Crystal & Symmetry & System & Functional & Zr Bader charge (one atom, 3.7 Å from the defect center) [e] & O Bader charge (one atom, 4.0 Å from the defect center) [e] & O Bader charge (one atom, 4.4 Å from the defect center) [e] \\
\hline
monoclinic ZrO2 & P21/c & C on O's site next to N on O's site, charge +1, on the O site with 3 Zr at 2.05 to 2.16 Å & DFT (r2SCAN) & 2.65 & -1.31 & -1.34 \\